* α-cristobalite SiO2(101) with 2.4 OSiMe3 and 2.4 OH per nm², surface C atom (bonded to 3 H, and to S of the adsorbate; 1.0 Å below the adsorbate-free surface's top heavy atom) beside reacted SF4 (split into CH3F3S (with CH3 from the slab, with no bond to the surface) and F (on Si)), coverage 0.61 per nm²: r2SCAN+rVV10 (remark: one of several forms of this termination; other products may be lower) shortest bond length C-H 1.08 Å, longest bond length C-H 1.09 Å, bond length C-S (to the adsorbate) 1.79 Å
* OH-terminated bixbyite In$_{2}$O$_{3}$(111) with a bridging OH density of 3.4 nm⁻², C atom (in C2H6InO3; bonded to 3 H and In) of the adsorbed product of the step O-InMe2* + O3 → O-InMe(CH2-OOOH)* (earlier: InMe3 binds at O-H and loses Me as CH4), surface concentration Γ = 0.56 nm⁻²: HSE06 ΔSCF on r2SCAN+rVV10 geometries (remark: its lab check passed, but had no case like this; the product may have lower forms) core-level C 1s binding energy (from the vacuum level of the adsorbate-free surface, calibrated to one measured line) 288.87 eV
* CH$_{3}$CH$_{2}$OH* → CH$_{2}$CH$_{2}$OH* + H* on Ru(0001) at a DMBD precoverage of 1.3 nm⁻², 1.59 nm² cell, dmbd: 2,3-dimethylbutadiene: optB88-vdW//rev-vdW-DF2 (remark: not checked against measurements) reaction energy (each species adsorbed separately) 0.05 eV
* clean (111)-oriented Cu$_{2}$O surface, C atom (in CH3; bonded to 3 H, and to O of the surface) of reacted AlMe2(OiPr) (split into C4H10AlO (on Cu and O) and CH3 (on O)), surface concentration Γ = 0.81 nm⁻²: r2SCAN ΔSCF on r2SCAN+rVV10 geometries (remark: not checked against measurements; another termination may be more stable; the surface is metastable, as it has a lower form; includes a rearrangement of the slab; other products may be lower) initial-state part of the C 1s shift (relative to C bonded to 3 H and Al in gaseous AlMe2(OiPr)) 2.96 eV
* HCl/NbSi$_{2}$(10$\bar{1}$2) (Si termination, SiCl precoverage 3.9 nm⁻²), slab area 1.53 × 10⁻¹⁴ cm² per cell: RPBE//rev-vdW-DF2 (remark: the same calculation in rev-vdW-DF2 missed its lab check on clean surfaces) adsorption energy (negative if bound) 0.07 eV, change in adsorption energy from the clean surface (positive if weaker) 0.05 eV
* amorphous GaZnO_x (Ga/Zn = 1/1), O atom (neighbours Ga at 1.90 Å (which has 4 O), Zn at 1.95 Å (5 O), Zn at 1.96 Å (4 O); 2.51 Å from the defect) at interstitial H (charge -1; as H on metal; nearest metals Zn at 1.6 Å, Ga at 1.8 Å, Zn at 2.4 Å, Ga at 3.0 Å and Zn at 3.1 Å): HSE06 on r2SCAN geometries (remark: such values missed their lab check; a learned potential made the glass; usually not the lowest form at this charge) quadrupole coupling C_Q of ¹⁷O 4.45 MHz, field-gradient asymmetry η 0.21
* oxygen atom on rhodium (111) at a Me-amd precoverage of 2.5 per nm², 1.57 nm² cell, Me-amd: N,N'-dimethylacetamidinate: optB88-vdW//rev-vdW-DF2 (remark: the same calculation in rev-vdW-DF2 missed its lab check on clean surfaces) formation energy (against H2O(g) and H2(g)) 0.10 eV
* one P atom on free-standing pristine monolayer 1H-MoS2: r2SCAN+rVV10 (remark: barely checked against measurements; a lower state that displaces an atom of the sheet isn't counted) binding energy (at its deepest site, against the free atom, positive if bound) 0.79 eV
* aqueous-phase hydrolysis of the Si-Ge linkage by water in the Si(GeH$_{3}$)(OH)$_{2}$-GeH$_{3}$ cluster representing SiGe, no added explicit water, 1 mol L⁻¹ etchant, direct reaction path bypassing any adduct: DLPNO-CCSD(T)/CBS//B3LYP-D4 plus ωB97M-V/SMD solvation (remark: this method missed its lab check; the change with temperature is unreliable; ωB97M-V's barriers for Ge and SiGe are far above those from measured etch rates) log10 of the Eyring rate per bond in s⁻¹ (80 °C, in pure water) -7.7, log10 of the Eyring rate per bond in s⁻¹ (160 °C, in pure water) -4.7
* gas-phase dissociation La(NMe2)2(OH) → La(NMe2)2 + OH: r2SCAN-D4//ωB97X-D3(BJ) (remark: not checked against measurements) bond dissociation energy at 0 K 5.01 eV
* cubic O$_{3}$Y$_{2}$ (Ia$\bar{3}$), Bi$_{Y}$ center, on Y bonded to 6 O at 2.28 Å on average, magnetization 1 μB per cell at charge +1 and 0 μB per cell at charge 0: HISS (remark: one charge is never the lowest (negative U); the host also self-traps holes; such barriers missed their lab check, and real ones can be far lower) classical capture barrier from the configuration-coordinate curves (hole capture at charge 0) 0.31 eV, Marcus capture barrier (hole capture at charge 0) 0.21 eV
* splitting of surface-bound CH$_{2}$CHCH into surface-bound CH$_{2}$CCH and H on the Al/Rh-terminated (110) face of RhAl already carrying 5.9 Al(CH$_{3}$) adsorbates per square nanometer, slab area 1.01 × 10⁻¹⁴ cm² per cell: r2SCAN+rVV10//rev-vdW-DF2 (remark: the same calculation in rev-vdW-DF2 missed its lab check on clean surfaces' barriers; an adsorbed state may be short-lived; the barrier may be far too high, as the path may not begin at the reactant's lowest pose; the layer rearranges into a higher form than its reference, and a lower one may exist; only an estimate, as no saddle converged) reverse activation barrier from the separately adsorbed products 1.05 eV
* β-Si$_{3}$N$_{4}$(10$\bar{1}$0) (NH$_{2}$: 4.5 nm⁻², NH: 4.5 nm⁻²), etch step (*N)3SiF + HF(g) → (*N)2SiF2 + *NH (HF breaking the Si-N back bond, with a neighbouring group of the surface as the proton's relay), simulation box with 1.32 nm² in-plane area: transition-state theory on r2SCAN+rVV10 (remark: this method missed its lab check on barriers) log10 of the rate of crossing the barrier in s⁻¹ (from the gas at 1 Torr, per free site, 250 °C) -7.5, log10 of the rate of crossing the barrier in s⁻¹ (from the gas at 1 Torr, per free site, 600 °C) -3.4, log10 of the rate constant of crossing the barrier in s⁻¹ (from the adsorbed state, 25 °C) -20.8, log10 of the rate constant of crossing the barrier in s⁻¹ (from the adsorbed state, 250 °C) -6.5, log10 of the rate constant of crossing the barrier in s⁻¹ (from the adsorbed state, 600 °C) 1.2
* wurtzite GaN with Sr on 8.33% of the cation sites and Zr on 8.33% of the cation sites, stress-free, one quasi-random Ga40Sr4Zr4N48 cell, single domain: r2SCAN+rVV10 (remark: not checked against measurements) piezoelectric constant e33 0.92 C/m², piezoelectric constant e31 -0.44 C/m², piezoelectric constant e15 -0.34 C/m², piezoelectric constant e31,f of a clamped film -0.76 C/m²
* wurtzite AlN (P63mc), Pt on Al's site, charge +1, spin 1, about C3v symmetry, nucleus: Al with 4 N at 1.87 to 1.91 Å, 2.99 Å from the atom with the most spin, mean of 3 alike: PBEsol on HSE06 geometries (remark: the isotropic part lacks core polarization) isotropic ²⁷Al hyperfine coupling a -3.47 MHz, axial ²⁷Al hyperfine coupling b (A∥ = a + 2b) 0.39 MHz
* reaction AlH(CH$_{3}$)$_{2}$Cl* + Cu* → AlH(CH$_{3}$)Cl* + Cu(CH$_{3}$)* on Al/Cu-terminated η2-CuAl(001) (axes b < c < a): harmonic transition-state theory on r2SCAN+rVV10//rev-vdW-DF2 (remark: the same calculation in rev-vdW-DF2 missed its lab check on barriers; the saddle is only one stage's, and another may be higher; DFT didn't follow the whole path) log10 of the forward rate constant in s⁻¹ (200 °C, per site at unit coverages) 6.0, log10 of the forward rate constant in s⁻¹ (300 °C, per site at unit coverages) 7.1, log10 of the forward rate constant in s⁻¹ (400 °C, per site at unit coverages) 7.8, log10 of the backward rate constant in s⁻¹ (300 °C, per site at unit coverages) 1.3
* β-Ga$_{2}$O$_{3}$ (C2/m), Au$_{Ga}$ center, defect charge -2, Ga site with CN = 6, host d(Ga–O) = 1.94–2.07 Å: r2SCAN meta-GGA (remark: such values missed their lab check, which had only other elements) initial-state Ga 2p binding-energy shift from the perfect crystal (one atom 3.0 Å from the defect's centre, the lower in value of 2 sorts there) -0.67 eV, initial-state Ga 2p binding-energy shift from the perfect crystal (mean over 2 atoms 3.0 Å from the defect's centre, the higher in value of 2 sorts there) -0.47 eV, initial-state Ga 2p binding-energy shift from the perfect crystal (mean over 2 atoms 3.2 Å from the defect's centre) -0.91 eV, initial-state Ga 2p binding-energy shift from the perfect crystal (mean over 2 atoms 3.3 Å from the defect's centre) -0.91 eV
* (110) superlattice composed of the perovskites BaTiO$_{3}$ and BaZrO$_{3}$, 3 and 1 cation planes in turn, stress-free, space group Pmm2, pseudocubic axes a ≤ b, single domain at 0 K and fixed strain: r2SCAN+rVV10 with PBEsol's Born charges and ε∞ (remark: this method missed its lab check; the cell is polar, so this may be a frozen ferroelectric's response) lowest principal static permittivity 22.9, middle principal static permittivity 145, highest principal static permittivity 224
* SiH$_{3}$SiHSiH$_{3}$ on the Si-terminated (111) facet of TiSi$_{2}$ (C54 structure) after preadsorption of 1.7 C$_{6}$H$_{6}$ per nm², slab area 1.82 × 10⁻¹⁴ cm² per cell: rev-vdW-DF2 (remark: this method missed its lab check on clean surfaces; an adsorbate has partly split; the clean surface's cell may differ in width) change in adsorption energy from the clean surface (positive if weaker) -0.08 eV
* Cu (Fm$\bar{3}$m), adsorbed Si* on the (111) facet, A step (close-packed, square microfacet) on (557), unreconstructed, 12.4-Å-wide terraces, 1 Si/7.6 Å of step, hcp threefold hollow at the step, Si–Cu coordination 1 (terrace) + 2 (step edge): DFT (PBEsol) (remark: not checked against measurements; on a coarse k-mesh; may be a saddle) energy above its best site at the step 1.05 eV
* monoclinic HfO2 (P21/c), Ba on Hf's site next to interstitial Cu, charge +1, spin 1, about C1 symmetry, nucleus: Cu with 4 O at 1.90 to 1.93 Å and 2 Hf at 2.55 to 2.56 Å, part of the defect and with the most spin: PBEsol on HSE06 geometries (remark: transition-metal guests' couplings missed their lab check; much of the isotropic part may be the PAW potential's error; the orbital term is left out, and may be large) isotropic ⁶³Cu hyperfine coupling a -120 MHz
* amorphous In-Ga-Zn oxide (In:Ga:Zn = 5:1:3), O atom (bonded to 4 In at 2.10 to 2.55 Å), defect-free, quenched sample 5: r2SCAN meta-GGA (remark: such values missed their lab check; a learned potential made the glass) quadrupole coupling C_Q of ¹⁷O 3.94 MHz, field-gradient asymmetry η 0.89
* single Zr adatom at a type-A step edge (square microfacet) of Ir(111): transition-state theory on RPBE with r2SCAN+rVV10's prefactor (remark: the same calculation in r2SCAN+rVV10 missed its lab check on barriers) rate per path of hopping on the terrace (25 °C) 1.4e+06 s⁻¹, rate per path of hopping on the terrace (100 °C) 2.6e+07 s⁻¹, rate per path of hopping on the terrace (250 °C) 7.1e+08 s⁻¹, rate per path of hopping on the terrace (400 °C) 4.4e+09 s⁻¹
* InP, nearest-neighbor Be$_{In}$–S$_{P}$ pair, ground-state configuration in each charge state: r2SCAN meta-GGA relaxation volume (charge 0) -23.7 Å³, slope of the formation energy with tensile biaxial strain in the (001) plane (charge 0) 92 meV/%, slope of the formation energy with tensile strain under uniaxial stress along [110] (charge 0, minimum over orientations) 42 meV/%, slope of the formation energy with tensile strain under uniaxial stress along [110] (charge 0, maximum over orientations) 49 meV/%
* isolated Cu adatom at the B-type step (triangular microfacet) on Ag(111): transition-state theory on RPBE with r2SCAN+rVV10's prefactor (remark: the same calculation in r2SCAN+rVV10 missed its lab check on barriers; the prefactor is assumed, and may be tenfold off) rate per path of descending the step by exchange (25 °C) 1.7e+10 s⁻¹, rate per path of descending the step by exchange (100 °C) 4.5e+10 s⁻¹
* bond scission of adsorbed PFO that gives PF* and O* on cobalt (0001): optB88-vdW//rev-vdW-DF2 (remark: not checked against measurements) reaction energy (each species adsorbed separately) -0.24 eV
* AlOs (Pm$\bar{3}$m), Hf solute, element-rich limits at μ$_{i}$ = μ$_{i}$(pure element) or where a vacancy formation energy reaches zero, other compounds neglected: RPBE on r2SCAN geometries (remark: the same calculation in r2SCAN missed its lab check) equilibrium activation energy of diffusion by Al vacancies, from its most stable site (Os-rich) 5.87 eV, equilibrium activation energy of diffusion by Al vacancies, from its most stable site (Al-rich) 6.86 eV
* Mo (Im$\bar{3}$m), randomly distributed substitutional Pt on Mo sites, 12.0 defects per 100 lattice sites: LDA on PBEsol geometries density of states at the Fermi level 0.75 states/(eV atom)
* the gas-phase dissociation Se(NHMe)(NEtMe) → Se(NEtMe) + NHMe: ωB97M-V//ωB97X-D3(BJ) (remark: not checked against measurements) bond dissociation energy at 0 K 1.99 eV
* the gas-phase dissociative electron attachment e⁻ + RuCpH(CO) → RuH(CO) + Cp⁻: CCSD(T)//ωB97X-D3(BJ) (remark: not checked against measurements; some of this molecule's thresholds have a large triples correction) thermochemical threshold energy at 0 K 2.20 eV
* HfSi$_{2}$ (Cmcm), isolated [100] nanowire with a diameter of 1.48 nm, made, wire stoichiometry Hf$_{13}$Si$_{26}$, 39 atoms in the 1D unit cell, temperature 300 K, axial current flow: PBEsol + non-self-consistent spin-orbit coupling on rescaled r2SCAN geometries (remark: not checked against measurements; partly reconstructed from the ideal cut) ballistic conductance (Fermi level shifted by -0.2 eV) 4.99 G₀, ballistic conductance (Fermi level shifted by -0.1 eV) 3.92 G₀, ballistic conductance (Fermi level shifted by +0.1 eV) 5.12 G₀, ballistic conductance (Fermi level shifted by +0.2 eV) 5.49 G₀
* vacancy on the Ge site near the interface of SiO$_{2}$ and relaxed Si$_{0.25}$Ge$_{0.75}$ (001), 4.7 Å into Si$_{0.25}$Ge$_{0.75}$ from interface 2, local environment 3 Ge + 1 Si: TASK (remark: one site in one model; shallow levels aren't counted; includes a wider rearrangement of the stack; a broken-symmetry spin state) stable charge with the Fermi level at the VBM of Si0.25Ge0.75 0.00 e, stable charge with the Fermi level at the CBM of Si0.25Ge0.75 -2 e